{"compound": "vacuum-separated HfO2 (100) slab containing 6 cation planes and constructed from the non-centrosymmetric orthorhombic structure (space group Pca2_1)", "system": "polar axis c, with 1 × (O replaced by NH) on each face per 25 Å² cell", "method": "r²SCAN+rVV10", "remark": "the same calculation in HSE06 missed its lab check; sensitive to the arrangement of H; the k-mesh can miss a band edge", "ionisation energy (from the bulk band edge, mean of both faces) [eV]": 6.93}
{"compound": "vacuum-separated Hf0.5Zr0.5O2 (100) slab containing 5 cation planes and constructed from the non-centrosymmetric orthorhombic structure (space group Pca2_1)", "system": "polar axis c, Hf and Zr in alternate planes, bare", "method": "HSE06 on r²SCAN+rVV10 geometries", "remark": "this method missed its lab check; the k-mesh can miss a band edge", "ionisation energy (from the bulk band edge, polarization's positive face) [eV]": 8.56, "ionisation energy (from the bulk band edge, polarization's negative face) [eV]": 8.69}
{"compound": "unsupported (101) nanosheet comprising 5 cationic layers of t-ZrO2 (P42/nmc)", "system": "indexed on a 3.6 × 3.6 × 5.2 Å cell, with 1 HCl taken up on each face per 45 Å² cell", "method": "one-shot HSE06 on r²SCAN+rVV10 orbitals and geometries", "remark": "not checked against measurements; sensitive to the arrangement of H; the k-mesh can miss a band edge", "ionisation energy (mean of both faces) [eV]": 8.34, "electron affinity (mean of both faces) [eV]": 2.92, "calculated band gap (counting any surface states) [eV]": 5.43}